When the Be$_{Ga}$-F$_{i}$ associate in GaN (charge -1, spin 1/2, about Cs symmetry, nucleus: Ga with 4 N at 1.96 to 1.97 Å, 2.46 Å from the atom with the most spin) is calculated with DD-PBE0 on HSE06 geometries (remark: the isotropic part lacks core polarization), the ⁶⁹Ga isotropic hyperfine coupling is -75.6 MHz and the b(⁶⁹Ga) (axial hf term, A∥ = a + 2b) is 2.91 MHz.

We ran PBEsol on HSE06 geometries on the Hf$_{Ga}$-Li$_{Ga}$ associate in β-Ga$_{2}$O$_{3}$ (C2/m) (charge +1, spin 1, on the Ga site with 4 O at a mean 1.84 Å and the Ga site with 6 O at a mean 2.00 Å, about C1 symmetry, nucleus: Ga with 6 O at 1.92 to 2.09 Å, 2.02 Å from the atom with the most spin) (remark: the isotropic part lacks core polarization) and found that its ⁶⁹Ga isotropic hyperfine coupling is -34.4 MHz and its b(⁶⁹Ga) (axial hf term, A∥ = a + 2b) is -0.26 MHz.